Within ωB97M-V/SMD//B3LYP-D4, the intermediate state in Ti-O bond cleavage by H3PO4(aq) in TiO2 modeled as the cluster Ti(OH)3-OTi(OH)3 (2 further explicit waters, etchant at 1 mol/L, a path on which the metal first binds the new group; at this point: with the bond whole and a new group other than water on the metal) is found to have a Wiberg bond order between the central Ti and the leaving O of 0.74, an intrinsic atomic orbital partial charge on the central titanium atom of 1.47 e and a net atomic charge of the leaving O from IAO population analysis of -0.71 e.
Within ωB97M-V/SMD//B3LYP-D4, transition state 3 of the Ti(OH)3-OTi(OH)3 + HF2⁻ reaction in water (Ti–O scission pathway, cluster model of TiO2) (2 further explicit waters, etchant at 1 mol/L, a path on which the metal first binds the new group; at this point: Ti-O breaks) is found to have a Wiberg bond order between the central Ti and the leaving O of 0.09, an intrinsic atomic orbital partial charge on the central titanium atom of 1.56 e and a net atomic charge of the leaving O from IAO population analysis of -0.73 e.
Within ωB97M-V/SMD//B3LYP-D4, the transition state in the aqueous cleavage of the Ti-O bond of Ti(OSiH3)2(OH)-OSiH3 (a cluster model of a silicate of Ti) by water (3 further explicit waters, in pure water, hydrolysis; at this point: Ti-O breaks) is found to have a Wiberg bond order between the central Ti and the leaving O of 0.07, an intrinsic atomic orbital partial charge on the central titanium atom of 1.49 e and a net atomic charge of the leaving O from IAO population analysis of -0.88 e.